Calculated properties

Calculations on NbV<sub>2</sub>Mo in Pmma with r²SCAN yield a shortest V–V distance of 2.44 Å, a distance between the nearest niobium and molybdenum atoms of 2.70 Å and a distance between the nearest vanadium and molybdenum atoms of 2.70 Å.

Calculations on ThCo<sub>2</sub>As<sub>2</sub> in P4/nmm with r²SCAN yield a distance between the nearest cobalt and arsenic atoms of 2.33 Å and a distance between the nearest thorium and cobalt atoms of 3.08 Å.

Calculations on Sc2AgAu3 in P4mm with r²SCAN yield a distance between the nearest scandium and gold atoms of 2.83 Å, a distance between the nearest silver and gold atoms of 2.87 Å and a shortest Au–Au distance of 2.88 Å.

Calculations on Ba<sub>4</sub>MnAs<sub>4</sub> in P4<sub>2</sub>/nmc with r2SCAN+rVV10 yield a distance between the nearest manganese and arsenic atoms of 2.45 Å and a distance between the nearest barium and manganese atoms of 3.35 Å.